Simulation summary

- [Pd(C3H2O4)2]²⁻(aq), square planar, singlet, ligand bound by 4 carboxyl O; ligand, in any protonation state: malonate: B3LYP-D4/C-PCM with no outer waters Pd–O coordination distance for the bound carboxyl group 2.021 Å